Formula & Case & Theory & Remark & Nearest-neighbour Co_ads–Si_surf distance [Å] & Longest Co-N bond length in the adsorbate [Å] & Longest C-N bond length in the adsorbate [Å] & C–C bond distance in the adsorbate [Å] & Intramolecular Co–Cl bond length of the adsorbed species [Å] \\
\hline
Co(tmeda)Cl adsorbed on Co/Si-terminated CoSi(100) precovered with 15.4 Si per nm² & 1.56 nm² cell, tmeda: tetramethylethylenediamine & rev-vdW-DF2 & the surface itself rearranges; an adsorbed state may be short-lived; the layer is metastable & 2.21 & 2.21 & 1.49 & 1.51 & 2.34 \\